At the r2SCAN meta-GGA level, the Mg (01-12) surface (P6_3/mmc) (16.9 Å thick slab, stepped cut, 3.17 × 15.06 Å surface cell, topmost Mg atom) shows a shortest Mg-Mg distance of 3.085 Å.